[r²SCAN+rVV10] Sn3Ge2Sb2Te8 (space group P-3m1): formation energy = -0.2 eV per atom
[PBE] Ir4Cu2B3 (space group Amm2): shear modulus = 97 GPa, Young's modulus = 256 GPa